C₅H₉NO₂PbS [P2₁, #4] was studied in r2SCAN+rVV10, where its hole mass along the b-axis equals 0.59 m_0, its mh* (∥ a) equals 11 m_0 and its hole effective mass perpendicular to the ab plane equals 38 m_0.
Within DFT (r2SCAN), AgZn₄Ga [F-43m, #216] is found to have a σ_abs/V for a small spherical nanoparticle in water at λ = 400–700 nm of 6.6 μm²/μm³ and a σ_abs/V for a small spherical nanoparticle in water at λ = 700–1350 nm of 1.7 μm²/μm³.